compound & symmetry & case & method & remark & result & measured \\
\hline
NbTiVS$_6$ & Cm & -0.75% axial strain in the [010] direction & PBEsol+DMFT & - & largest paramagnetic-state d-shell local moment at long times 0.747 μ_B; largest unscreened (instantaneous) d-shell local moment 1.875 μ_B; QP mass enhancement 1.460 & - \\
corundum-type In2O3 & R-3c & - & mBJ & - & theoretical lowest direct band-gap energy E$_{dir}$ 3.198 eV & In2O3 (Ia-3): optical gap = 3.75 eV (undoped) \\
Al$_3$GaP$_2$Sb$_2$ & Amm2 & -3% axial strain along [001] at fixed cross-section & DFT-r2SCAN & - & directional harmonic mean hole mass ⟨1/m$_h$*⟩⁻¹ 0.246 m0; E$_{strain}$ 7.591 meV/atom; uniaxial tensile stress (negative in compression) -3.327 GPa & - \\
Ag$_2$Au & Immm & - & DFT-PBEsol & - & formation enthalpy -0.05 eV per atom & - \\
MgZnAsO$_4$F & C2/c & - & DFT-HSE06 & - & theoretical lowest direct band-gap energy E$_{dir}$ 4.760 eV & - \\
MnPSiO & Pmc21 & - & DFT-HSE06 & - & highest spin magnetic moment among all atomic sites 3.988 μ_B & - \\
Y2OsPt3Si4 & P-4m2 & - & DFT-HSE06 & - & lowest Γ-point phonon frequency excluding acoustic modes (imaginary reported as negative) 70.31 cm⁻¹ & - \\
Ag2Cu2O3 & I41/amd & at 3 GPa & DFT-r2SCAN & - & spin polarization near E$_F$ 10.52 % & - \\
MnCa$_2$I$_6$ & P$\bar{3}$1m & 2 GPa & CAM-B3LYP & - & theoretical E$_{gap}$ 6.53 eV & - \\
Mg4MnSe4Te & I-4 & - & DFT-r2SCAN & - & average volume per atom 27.4 Å3/atom & - \\
La$_3$S$_4$ & R$\bar{3}$m & - & optB88-vdW & doubtful: it includes the strain energy of another functional's geometry & formation enthalpy -2.27 eV per atom & La3S4 (I-43d): formation enthalpy = -401 kcal/mol (298 K) \\
GaAl2Sb3 & P3m1 & - & DFT (LDA) & - & average volume per atom 28.1 Å3/atom & - \\